tetragonal Al2ZnZr in P4/mmm, tetragonal; r2SCAN; DOS within ~0.4 eV of EF 0.239 states/eV per atom
monoclinic ZrHf2Y3P6 in C2/m, monoclinic; HSE06; DOS within ~0.4 eV of EF 0.304 states/eV per atom; E_mix (ref. YHfP2 and YZrP2, both R-3m) -0.568 meV atom⁻¹